DFT results

We ran PBE on a 2D sheet of AlN (remark: without LO-TO splitting) and found that its highest optical phonon frequency at Γ is 856 cm⁻¹.
We ran PBEsol on Ti₅Ge₃ (P6₃/mcm) (biaxially strained by -3% in the (112̄0) plane, cell otherwise fixed) and found that its density of states within about 0.4 eV of the Fermi energy is 0.664 states/eV per atom and its mean in-plane normal stress in the tension-positive convention is -11.57 GPa.
When rhombohedral GeSe (R3m) is calculated with PBE, the elastic stiffness constant C33 is 33.91 GPa, the elastic stiffness constant C44 is 27.50 GPa, the Poisson's ratio (Voigt–Reuss–Hill average) is 0.221, the polycrystalline longitudinal elastic wave velocity vl is 3.570 km s⁻¹, the transverse acoustic velocity vT in polycrystalline form is 2.137 km s⁻¹ and the Debye temperature from elastic constants is 245.2 K.
When WCrAl₈ (C2/m) is calculated with PET-OMat-S (machine-learned potential), the formation energy from the elements is -0.11 eV/atom.
When ordered Hf₀.₂Ti₀.₈N (Immm) is calculated with LDA (remark: doubtful: it includes the strain energy of another functional's geometry), the formation energy from the elements is -2.16 eV/atom.
We ran r2SCAN on Ga₄PAsSb₂ (Pm) (-2.4% axial strain in the [100] direction) and found that its mean atomic volume is 24.8 A^3/atom.
When ZrCl₃ (P6₃/mcm) (ε_biax = +0.8% in the (0001) plane) is calculated with LDA, the strain energy is 0.356 meV per atom and the mean in-plane normal stress in the tension-positive convention is 0.306 GPa.
We ran WC on 6H-GeC (P6₃mc) (initial space group P63mc) (remark: doubtful: it includes the strain energy of another functional's geometry) and found that its formation energy from the elements is 0.42 eV/atom.
When Ni₂SbBr (P6̄m2) is calculated with PBE, the mean atomic volume is 18.4 A^3/atom.
When IrNiGeSi (Pm) is calculated with PBEsol, the formation energy from the elements is -0.50 eV/atom.
We ran LAK on Cd₃Ga₂O₆ (R3m) (remark: doubtful: it includes the strain energy of another functional's geometry) and found that its formation energy from the elements is -1.59 eV/atom.
We ran SevenNet-l3i5 (machine-learned potential) on Zn₄WO₇ (F4̄3m) (ε_biax = +1% in the (111) plane) and found that its strain energy is 1.682 meV per atom and its mean in-plane normal stress in the tension-positive convention is 1.976 GPa.
We ran PBE on La2PtAlSn2 (Imm2) and found that its frequency of the lowest Γ-point optical mode (negative values denote imaginary frequencies) is -29.92 cm⁻¹.
When face-centered cubic Rh is calculated with PBE, the bulk modulus B0 is 258 GPa. Experiment gives it a bulk modulus of 276 GPa (fcc).
When GaScAl2O6 (R3) (-1.5% biaxial strain in the (0001) plane) is calculated with PET-MAD-S 1.6+D3(BJ) (machine-learned potential), the mean atomic volume is 9.3 A^3/atom.
When ordered Mg₀.₅Zn₀.₅O (R3̄m) (+3% axial strain in the [112̄0] direction) is calculated with PBEsol (remark: without LO-TO splitting), the highest optical phonon frequency at Γ is 605 cm⁻¹.